{"formula": "MgMn2Rh3", "sg": "P4/mmm, tetragonal", "xc": "r²SCAN", "calculated band gap Eg [eV]": 0.00}
{"formula": "Mg2AgO6I", "sg": "R3, rhombohedral", "case": "R3 order with 100% unlike pairs", "xc": "GGA-PBEsol", "calculated band gap Eg [eV]": 0.46}
{"formula": "Ag2CdSiS2Se2", "sg": "C2, monoclinic", "case": "+0.8% uniaxial strain along [010]", "xc": "HSE06", "calculated band gap Eg [eV]": 1.73}
{"formula": "In2Ga2P3As", "sg": "Pm", "case": "+1.5% biaxial strain in the (001) plane, other dimensions held", "xc": "HSE06@PBE", "calculated band gap Eg [eV]": 0.80}
{"formula": "ordered GaAs0.5Sb0.5", "sg": "P3m1, trigonal", "case": "on the lattice of Ga2PSb", "xc": "HISS", "calculated band gap Eg [eV]": 0.51, "measured": "unstrained GaAs0.5Sb0.5 (alloy, F-43m): band gap 0.81 eV"}
{"formula": "Fe2Pt5Zn", "sg": "I4/mmm, tetragonal", "case": "spins alternating (100) planes", "xc": "HSE12", "calculated band gap Eg [eV]": 0.00}
{"formula": "Ge3SiC2", "sg": "Imm2", "xc": "HSE06", "calculated band gap Eg [eV]": 0.00}
{"formula": "Ca2MnWO6", "sg": "P21/c", "xc": "PBEsol+DMFT", "calculated band gap Eg [eV]": 2.15}
{"formula": "Sn7Te", "sg": "Fm-3m", "xc": "r²SCAN", "calculated band gap Eg [eV]": 0.00}
{"formula": "CdI3", "sg": "C2, monoclinic", "case": "+2.4% biaxial strain in the (100) plane, other dimensions held", "xc": "mBEEF", "calculated band gap Eg [eV]": 2.40}
{"formula": "C22H4F8O2", "sg": "P-1, triclinic", "case": "at 6 GPa", "xc": "HSE06+D3(BJ)", "calculated band gap Eg [eV]": 2.06}
{"formula": "YHgPb", "sg": "P6_3mc, hexagonal", "xc": "r²SCAN", "calculated band gap Eg [eV]": 0.00}
{"formula": "Ir7Ga3", "sg": "C2/m, monoclinic", "xc": "HSE06", "calculated band gap Eg [eV]": 0.00}
{"formula": "CaSnCd2O4", "sg": "Pm, monoclinic", "xc": "r²SCAN", "calculated band gap Eg [eV]": 0.28}
{"formula": "Sn2TeS6", "sg": "P-31m, trigonal", "xc": "M08-HX", "calculated band gap Eg [eV]": 3.37}
{"formula": "MnPt3Co2", "sg": "Pmm2, orthorhombic", "xc": "r²SCAN", "calculated band gap Eg [eV]": 0.00}
{"formula": "C12H12N2Te2", "sg": "P-1, triclinic", "case": "at 2 GPa", "xc": "r2SCAN0", "calculated band gap Eg [eV]": 2.79}
{"formula": "MoCr4Al", "sg": "F-43m", "xc": "GGA-PBEsol", "calculated band gap Eg [eV]": 0.00}
{"formula": "P4S9", "sg": "P2_1/c, monoclinic", "case": "+1% uniaxial strain along [100]", "xc": "HSE06+D3(BJ)", "calculated band gap Eg [eV]": 3.48}
{"formula": "CdHg3Zn3S7", "sg": "R3m, rhombohedral", "xc": "HSE06", "calculated band gap Eg [eV]": 1.28}
{"formula": "HfCuSiAs", "sg": "P4/nmm", "case": "+2.25% shear strain between [001] and [100]", "xc": "GGA-PBEsol", "calculated band gap Eg [eV]": 0.00}
{"formula": "LaSnHfAs3", "sg": "P2_1/m, monoclinic", "xc": "vdW-DF3-opt1", "calculated band gap Eg [eV]": 0.00}
{"formula": "TaTiSi4", "sg": "P2/c, monoclinic", "case": "+0.75% biaxial strain in the (100) plane", "xc": "GGA-PBEsol", "calculated band gap Eg [eV]": 0.00}
{"formula": "Cu2ZnGeS3Te", "sg": "P1, triclinic", "case": "at 6 GPa", "xc": "ωB97X", "calculated band gap Eg [eV]": 5.72}
{"formula": "GaSeS", "sg": "P1, triclinic", "xc": "HSE06", "calculated band gap Eg [eV]": 1.86}
{"formula": "PdSiTe", "sg": "Pca2_1, orthorhombic", "case": "+3% biaxial strain in the (100) plane", "xc": "LAK", "calculated band gap Eg [eV]": 0.00}
{"formula": "C4H6As10", "sg": "P2_1/c, monoclinic", "case": "at 0.5 GPa", "xc": "LDA", "calculated band gap Eg [eV]": 0.15}
{"formula": "Cu2Pt", "sg": "P-3m1, trigonal", "xc": "LDA", "calculated band gap Eg [eV]": 0.00}
{"formula": "MgS", "sg": "P3m1, trigonal", "xc": "HSE06", "calculated band gap Eg [eV]": 4.53}
{"formula": "CdSnAs2", "sg": "Pmm2", "xc": "r²SCAN", "calculated band gap Eg [eV]": 0.00, "measured": "CdSnAs2 (I-42d): band gap 0.27 eV (300 K, reflectance spectra)"}
{"formula": "Al3B4P5As2", "sg": "Imm2, orthorhombic", "case": "+1.5% biaxial strain in the (010) plane", "xc": "HSE06", "calculated band gap Eg [eV]": 0.84}
{"formula": "In2Al5P5As2", "sg": "R3m, rhombohedral", "xc": "r²SCAN", "calculated band gap Eg [eV]": 1.39}